Calculated properties

Task: estimate the HSE06 hybrid DFT result for Sn replacing Ga near the interface of an amorphous HfO₂ layer on amorphous InGaZnO₄ (a-InGaZnO₄ side of interface 1, d = 1.2 Å) (remark: one site in one model; a metastable level; the glass itself may hold the carrier; includes a wider rearrangement of the stack; this method missed its lab check).
Answer: thermodynamic charge-state transition energy (0/-1) measured from the valence band top of amorphous InGaZnO₄ 2.34 eV

Task: estimate the r2SCAN meta-GGA result for O at a vacancy trap on the B sublattice of hexagonal HfB₂ (P6/mmm) (O coordinated by 1 B, vacancy formation energy included, O from H₂O releasing H₂, removed B referenced to elemental B) (remark: not checked against measurements).
Answer: heat of solution without zero-point correction 4.31 eV and solution energy E_sol including zero-point energy 4.10 eV

Q: What does r2SCAN meta-GGA give for a V_O–Cl complex near the o-Hf₀.₅Zr₀.₅O₂(100)/a-SiO₂ interface (orthorhombic Hf₀.₅Zr₀.₅O₂ side, distance to interface 1 = 0.7 Å) (remark: one site in one model; a lower state of another sort isn't counted; not checked against measurements)?
A: The binding energy (positive if bound) relative to a free Cl atom (Fermi level at the VBM of orthorhombic Hf0.5Zr0.5O2) is -0.22 eV and the binding energy (positive if bound) relative to a free Cl atom (Fermi level at mid-gap of orthorhombic Hf0.5Zr0.5O2) is 2.00 eV.

Task: estimate the r²SCAN+rVV10 result for the reaction Si-O + NH3 → Si-NH2 + H-O of one molecule with one Si-O bond in B-doped silica glass with B/Si = 4/15 (simulated as Si₃₀B₈O₇₂) (at one 1.63 Å bond picked for a low transition state and for a low product, with the attacked Si bonded to 4 O, and the leaving O to 1 B and 1 Si at an angle of 137° to the bond, at the transition state) (remark: the glass is a bond-switching model).
Answer: imaginary frequency (rest of the glass fixed) 79 cm⁻¹, distance between the attacked Si and the leaving O 2.39 Å, distance from the molecule-derived N to the attacked Si site 1.82 Å, separation between the incoming molecule's N and the transferred H 1.07 Å and distance d(O–H) between the leaving and transferred atoms 1.58 Å

Q: What does r²SCAN on HSE06 geometries give for substitutional P on the Si site adjacent to substitutional vanadium on the Si site in 4H-SiC (4H polytype, charge 0, spin 1, on the quasi-cubic site of Si and the quasi-cubic site of Si, about C1 symmetry, nucleus: Si with 4 C at 1.85 to 1.90 Å, 3.09 Å from the atom with the most spin) (remark: the isotropic part lacks core polarization)?
A: The Si-29 contact hyperfine constant is -19.5 MHz and the axial component b of the ²⁹Si hyperfine tensor (A∥ = a + 2b) is -1.14 MHz.

Q: What does rev-vdW-DF2 give for SiH₃CH₃ adsorbed on the Co/Si-terminated (100) surface of CoSi at an acetylacetonate precoverage of 2.6 nm⁻² (1.56 nm² cell, acac: acetylacetonate)?
A: The C–H bond distance in the adsorbate is 1.10 Å, the C–Si bond distance in the adsorbate is 1.87 Å and the longest silicon-hydrogen bond length in the adsorbate is 1.50 Å.

Q: What does rev-vdW-DF2 give for HCO adsorbed on Ir(111) precovered with 7.8 CO per nm² (1.03 nm² cell) (remark: this method missed its lab check on clean surfaces; the layer rearranges into a higher form than its reference, and a lower one may exist)?
A: The formation energy taking CH₄(g), H₂O(g) and H₂(g) as reference states is 1.47 eV and the change in E_ads with respect to the pristine surface (positive = less strongly bound) is 0.33 eV.

Task: estimate the r²SCAN+rVV10 result for a single H adatom on bare ZrN(100) (remark: the program warned about an electronic state).
Answer: closest Zr separation at the diffusion saddle point (lowest-barrier hop) 2.13 Å, Δz from the clean surface's topmost atom, at the saddle point of the hop with the lowest activation energy 1.61 Å, q_Bader at the saddle point of the easiest hop -0.63 e and abs(μ_spin) on the adatom (Hirshfeld, easiest-hop saddle) 0.00 μB

Task: estimate the optB88-vdW//rev-vdW-DF2 result for breakdown of CHCHCCC already adsorbed on Co/Si-terminated CoSi₂(110) into C₂H₂* and CCC* (remark: the same calculation in rev-vdW-DF2 missed its lab check; a much lower path may exist).
Answer: activation energy (Ea) relative to the adsorbed reactant state 2.08 eV

Q: What does HSE06 hybrid DFT give for a Pd_Si center in zinc-blende Si₀.₅Ge₀.₅ (an ordered alloy, charge +1, spin 1/2, about C3v symmetry, nucleus: Pd with 4 Ge at 2.43 to 2.45 Å, part of the defect, 2.43 Å from the atom with the most spin) (remark: sensitive to the k-mesh)?
A: The integrated spin magnetization in the atom's Voronoi volume is 0.196 electrons, the local p-channel spin population (PAW-sphere projection) is 0.032 electrons and the Nd↑ − Nd↓ in the atom's PAW sphere is 0.064 electrons.

Q: What does DFT (PBEsol) give for the band of the rock of CH3 bonded to Si (mixed with the antisymmetric Si-C stretch of CH3 bonded to Si; Al-O stretch of OH bonded to two Al; the 3rd highest in wavenumber of 3 such; 2 modes per cell) at the reacting site after the step O-H* + SiMe3(NMe2) → O-SiMe3* + HNMe2 on hydroxylated α-Al₂O₃(0001) (15.3 bridging OH/nm²) (slab model with a cell area of 1.4 nm²) (remark: not checked against measurements; the product may have lower forms; rough, from few k-points)?
A: The in-plane infrared intensity Ix + Iy per cell is 49 km/mol.

Q: What does HSE06 hybrid DFT give for tetragonal-phase ZrO₂ (P42/nmc) with substitutional carbon on 3.12% of the anion sublattice and 3.12% of oxygen sites left empty as compensating vacancies (σ = 0, Zr₃₂C₂O₆₀ supercell) (remark: not checked against measurements)?
A: The shortest pseudocubic lattice parameter is 5.089 Å, the intermediate-length cell edge in the pseudocubic setting is 5.095 Å and the largest of the three pseudocubic cell lengths is 5.155 Å.

Q: What does r2SCAN meta-GGA give for an O atom (bonded to 4 Zn at 1.95 to 2.00 Å) in a-GaZnO (Ga:Zn = 1:2) (defect-free, melt-quenched sample 6) (remark: such values missed their lab check; a learned potential made the glass)?
A: The ¹⁷O C_Q is -0.87 MHz and the quadrupolar asymmetry parameter ηQ is 0.80.

Q: What does HISS give for an O vacancy with added N near the interface of amorphous Al2O3 on amorphous In3GaZn2O8 (2.6 Å into the amorphous In3GaZn2O8 from interface 1) (remark: one site in one model; a metastable level in HSE06; the glass itself may hold the carrier; the defect moves or rebonds away from this site; includes a wider rearrangement of the stack; the same calculation in HSE06 missed its lab check)?
A: The thermodynamic charge-state transition energy (+4/+3) measured from the valence band top of amorphous In₃GaZn₂O₈ is 2.67 eV and the thermodynamic charge-state transition energy (+3/+2) measured from the valence band top of amorphous In₃GaZn₂O₈ is 2.86 eV.

Task: estimate the r2SCAN meta-GGA result for a Ga atom (bonded to 4 O; 2.66 Å from the defect) at an O vacancy (charge +2; the missing O was bonded to 3 Ga; nearest metals Ga at 2.4 Å, Ga at 2.5 Å, Ga at 2.7 Å, Ga at 3.1 Å and Ga at 3.7 Å) in amorphous-phase Ga₂O₃ (remark: such values missed their lab check; a learned potential made the glass; includes a lasting rearrangement of the glass).
Answer: ⁷¹Ga quadrupole coupling C_Q (eQV_zz/h) -13.7 MHz and quadrupolar asymmetry parameter ηQ 0.22

Q: What does r²SCAN+rVV10 give for a loss peak (mostly the Si-H stretch of SiH bonded to two Ge and Si) in the infrared difference spectrum (after less before, reacting groups only, field normal to the surface, 20 cm-1 line width) of the step Cl* + H* → HCl(g) (at neighbouring atoms of two dimers in one row (Si-Cl and Si-H)) on otherwise clean Si0.25Ge0.75(001)-2×1 (slab model with a cell area of 2.5 nm²) (remark: not checked against measurements; the product may have lower forms)?
A: The IR band strength lost per cell, taken as that of one line with the same peak amplitude is 12 km/mol.